Calculated properties

C4H10Se (P1) by PET-OMat-S+D3(BJ) (machine-learned potential) → ΔEf -0.18 eV per atom
Ta3Ir4Ag (P4/mmm) by PBEsol → ΔEf -0.35 eV per atom
V2Pt3 (I4/mmm) by PBEsol+SOC (remark: doubtful: it includes the strain energy of another functional's geometry) → ΔEf -0.54 eV per atom
Cd2HgZnSeTe3 (Pmm2) by HSE06 → ΔEf -0.54 eV per atom